## LiAc2USe6 (R3)
r²SCAN+rVV10 results
ΔE$_{hull}$: 94 meV per atom
cohesive energy E$_c$: 4.98 eV/atom
crystallographic density D$_x$: 6.94 g/cm³
heat of formation with spin-orbit effects included: -1.842 eV/atom

## SrLaAgTe3 (Pnma)
r²SCAN+rVV10 results
V$_{zz}$ at the Ag nucleus: -2.13 ×10²¹ V/m²
quadrupole asymmetry parameter for silver: 0.57
V$_{zz}$ at the Sr nucleus: -2.10 ×10²¹ V/m²
quadrupole asymmetry parameter for strontium: 0.24
size of the Sr NMR quadrupolar coupling C$_Q$: 15.5 MHz
position of the highest-frequency peak in the strontium NQR spectrum: 2.57 MHz

## rhombohedral Mg$_2$Pt$_3$In$_2$ (R$\bar{3}$m, rhombohedral)
r2SCAN results
ε$_2$ at 3 eV excluding the intraband (Drude) term: 9.1
ε$_2$ at 5 eV excluding the intraband (Drude) term: 5.6

## triclinic TlCdFe$_2$Cl$_8$ (P1, triclinic)
r²SCAN+U+rVV10 results
centroid of the occupied Fe 3d PDOS (E$_{VBM}$ = 0): -5.05 eV
number of 3p electrons per chlorine atom in filled states: 5.6
centroid of the occupied Cl 3p PDOS (E$_{VBM}$ = 0): -2.81 eV

## monoclinic SrSb$_2$B$_4$O$_{12}$ (C2/c, monoclinic)
r2SCAN results
bulk modulus B: 84 GPa

## tetragonal Pd$_3$Hg (I4/mmm, tetragonal)
r2SCAN results
ε$_1$ at 633 nm: -9.0
imaginary part of the relative permittivity at 633 nm: 18

## Sc4AsO2 (Cccm)
r2SCAN results
V$_{zz}$ at the As nucleus: 3.22 ×10²¹ V/m²
quadrupole asymmetry parameter for arsenic: 0.50
size of the As NMR quadrupolar coupling C$_Q$: 24.2 MHz
position of the highest-frequency peak in the arsenic NQR spectrum: 12.6 MHz
V$_{zz}$ at the O nucleus: 0.32 ×10²¹ V/m²
quadrupole asymmetry parameter for oxygen: 0.74

## tetragonal Sc$_4$Pt$_5$Cu (P4/mmm, tetragonal)
r2SCAN results
bare plasma frequency ω$_{pl}$: 5.52 eV
root-mean-square Fermi velocity: 7.44 ×10⁵ m/s
resistivity–mean free path product (ρλ): 12.3 ×10⁻¹⁶ Ω m²
minimum unscreened plasma frequency: 3.14 eV
Drude plasma energy (maximum over directions): 6.39 eV
figure of merit ρλ along the optimal transport axis: 9.28 ×10⁻¹⁶ Ω m²

## monoclinic TlPuV$_2$O$_8$ (C2/m, monoclinic)
r²SCAN+U results
magnitude of the Pu spin magnetic moment with spin-orbit coupling: 2.57 μ_B
net spin magnetisation including spin-orbit coupling: 2.85 μB per formula unit

## tetragonal MgPd$_4$PtAs (P4/mmm, tetragonal)
r2SCAN results
mean Bader effective charge Q$_B$ of Mg: 1.64 e
mean Bader effective charge Q$_B$ of Pd: -0.24 e
mean Bader effective charge Q$_B$ of Pt: -0.88 e
mean Bader effective charge Q$_B$ of As: 0.20 e

## SrMg5Pt2 (Immm)
r2SCAN results
ratio of absorption cross-section to particle volume for a small sphere suspended in water at wavelengths of 400 to 700 nm: 30 μm²/μm³
ratio of absorption cross-section to particle volume for a small sphere suspended in water at wavelengths of 700 to 1350 nm: 4.3 μm²/μm³

## hexagonal Sc$_2$C (P6$_3$/mmc, hexagonal)
r2SCAN results
spontaneous magnetization: 0.058 T
spin polarization at the Fermi level: -7 %